LDA predicts that rutile-type TiO2 with 2 substitutional Al on the Ti sublattice and 1 vacancy on the O sublattice per 8-formula-unit cell (lowest arrangement found, (101) film clamped to the lattice of MoO2, space group P1, the ideal rutile cell's axes) (remark: not checked against measurements) has a lattice constant a of 4.572 Å, a unit cell parameter b of 4.815 Å, a unit-cell dimension c of 2.886 Å, a volume per f.u. of 31.69 Å^3 and a maximum absolute deviation of the lattice angles α, β, γ from 90° of 3.0 °.
PBE0-D3(BJ)//ωB97X-D3(BJ) gives the gas-phase dissociative electron attachment e⁻ + CoMe(CO) → CoMe⁻ + CO (remark: not checked against measurements; a ground state's spin is unsure) a thermochemical threshold at 0 K of 0.92 eV.
ωB97M-V without VV10//ωB97X-D3(BJ) gives gaseous Al(OH)3 (name: trihydroxoaluminium) (remark: not checked against measurements) an electronic contribution to the mean static polarizability of 5.23 Å^3.
ωB97M-V//ωB97X-D3(BJ) gives the gas-phase dissociative electron attachment e⁻ + TiCl(NH2) → TiCl + NH2⁻ (remark: not checked against measurements) a thermochemical threshold at 0 K of 3.36 eV.
r2SCAN with HSE06 band edges predicts that the point defect C_Al in Al7BN8 [Cm] (an ordered alloy, on the 4b site with 4 N neighbours at a mean 1.90 Å) (remark: the host's gap may be too narrow; this method missed its lab check) has a transition level ε(+/−) measured from the VBM of 3.50 eV and a transition level ε(+/−) measured down from the CBM of 1.58 eV.
harmonic transition-state theory on rev-vdW-DF2 predicts that Si2H6* dissociation to 2 SiH3* on Mo(110) pre-covered with 10.7 Si atoms/nm² (1.12 nm² cell) (remark: this method missed its lab check on clean surfaces' barriers) has a base-10 logarithm of the forward reaction rate constant in s⁻¹ at 200 °C of 4.6, a base-10 logarithm of the forward reaction rate constant in s⁻¹ at 300 °C of 5.8, a base-10 logarithm of the forward reaction rate constant in s⁻¹ at 400 °C of 6.7, a log10 of the reverse rate constant in s⁻¹ at 300 °C, per site at unit coverages of -4.9 and a log10 of the reaction probability per gas-surface collision at 300 °C of -6.2.
r²SCAN gives the V_O-V_O complex in argutite (GeO2) (charge +2, atom: Ge with 4 O at 1.86 to 1.90 Å, 1.9 Å from the defect) (remark: the vacancy's electrons may be shared out unevenly) a QTAIM atomic charge of Ge in the ground state of 1.90 e and a Δq_Bader(Ge) relative to the pristine bulk of -0.68 e.
PBE0-D3(BJ)//ωB97X-D3(BJ) predicts that the gas-phase dissociative electron attachment e⁻ + SiH3CH2SiH2Me → CH3SiH2CH2SiH2 + H⁻ (parent molecule: 1,3-disilabutane) (remark: not checked against measurements) has a thermochemical threshold at 0 K of 3.10 eV.
HSE06 predicts that Re on Al's site in wurtzite AlN [P63mc] (in its lowest form at each charge) (remark: not checked against measurements) has a (+1/0) charge transition level above the VBM at -1.5% hydrostatic volume change of 3.192 eV, a (+1/0) charge transition level above the VBM at +1.5% hydrostatic volume change of 3.192 eV, an ε(+1/0) − E_VBM at -2% biaxial (001) strain of 3.358 eV, an ε(+1/0) − E_VBM at +2% biaxial (001) strain of 3.023 eV, a thermodynamic transition level (+1/0) relative to the valence band maximum, uniaxial stress along [100] giving -1% strain, energetically preferred orientation of 3.238 eV and a thermodynamic transition level (+1/0) relative to the valence band maximum, uniaxial stress along [100] giving +1% strain, energetically preferred orientation of 3.171 eV.
PBEsol on r2SCAN geometries gives La in solid solution in Ir [Fm-3m] (remark: the same calculation in r2SCAN missed its lab check on differences between solutes; may not be converged with the cell's size; this route is in doubt) a Q_vac (equilibrium, from the most stable site) of 3.40 eV.
PBEsol + Boltzmann transport with a constant mean free path predicts that Hf2Ga3 [Fdd2] (r2SCAN structure, axes c < a < b) (remark: the same calculation in r2SCAN missed its lab check) has an ordinary Hall coefficient for B ∥ a and ωcτ ≪ 1 at 295 K (RH < 0 for electrons) of 3.67 ×10⁻¹⁰ m³/C, an ordinary Hall coefficient R0 at 295 K in a weak field parallel to b (negative for electron-like carriers) of 0.798 ×10⁻¹⁰ m³/C, an ordinary weak-field Hall coefficient at 295 K with the field along the c axis (negative for electron-like carriers) of 8.66 ×10⁻¹⁰ m³/C and a 295 K ordinary Hall coeff. (low field, avg. over directions, − for electrons, + for holes) of 4.38 ×10⁻¹⁰ m³/C.
r2SCAN+rVV10 gives the In2S3 analogue of monolayer α-In2Se3 (at +2% biaxial strain, relaxed from a polar start, fourfold metal below and sixfold above) (remark: not checked against measurements) a lattice constant of 3.947 Å, a thickness between the outermost atomic planes of 6.26 Å, a height of the middle anion above the metals' mean of 0.390 Å, a 2D polarization Pz (+z upward, normal to the layers) of -14.15 pC/m, an electrostatic potential jump across the slab, top minus bottom vacuum of -1.598 V and a mean in-plane 2D stress (positive if tensile) of 2.24 N/m.
PBEsol on HSE06 geometries gives an N dangling bond (backed by two Si) with S in place of the N (charge 0; 2.1 Å into the amorphous SiO2 from the interface; nearest its centre are S at 0.0 Å, Si at 2.1 Å and Si at 2.1 Å) in a stack of nitrided SiO2/Si(001) (remark: atoms' shifts narrowly missed their lab check; one small model of the interface) a defect-induced ΔEB(O 1s) (initial state, one atom 3.1 Å from the defect center, 3rd highest of 3 distinct values there) of -0.11 eV, a defect-induced ΔEB(O 1s) (initial state, one atom 3.1 Å from the defect center, 2nd highest of 3 distinct values there) of 0.12 eV, an initial-state O 1s binding-energy shift caused by the defect (mean over 2 atoms 3.1 Å from the defect's centre, the highest in value of 3 sorts there) of 0.19 eV, an initial-state contribution to the defect-induced O 1s binding-energy shift ΔEB of an individual atom 3.3 Å from the defect center (algebraically lower of 2 distinct shifts at that distance) of -0.03 eV, a defect-induced initial-state O 1s binding-energy shift for one atom 3.3 Å from the defect center (higher-valued of 2 site types at that distance) of 0.03 eV and a defect-induced initial-state Si 2p CLS of a single atom at 3.4 Å from the centre of the defect of -0.06 eV.
HSE06 (partly with r2SCAN force constants) + T-matrix and Boltzmann transport predicts that the point defect Li_i in cubic BAs [F-43m] (charge +1, no free-carrier scattering, 1e20 defects/cm³) (remark: the same calculation in r2SCAN missed its lab check on dopants that give free carriers) has a 200 K lattice thermal conductivity of 463 W/m·K, a 400 K lattice thermal conductivity of 288 W/m·K and a 600 K lattice thermal conductivity of 216 W/m·K.
PBEsol on HSE06 geometries gives the point defect Ti_i in 4H-SiC [P6_3mc] (4H polytype, charge +1, spin 3/2, about C3v symmetry, nucleus: C with 4 Si at 1.88 to 1.89 Å, 5.0 Å from the atom with the most spin, mean of 3 alike) a ¹³C isotropic hyperfine parameter a_iso of 5.96 MHz, a ¹³C anisotropic hyperfine parameter b (A∥ = a + 2b) of 0.28 MHz and a net spin within the atom's Voronoi cell of 0.010 electrons.
r2SCAN+rVV10 gives free-standing 2H-MoSe2 monolayer with Pt at the Se site (remark: not checked against measurements) a formation energy when neutral (from fcc Pt and solid Se) of 3.01 eV.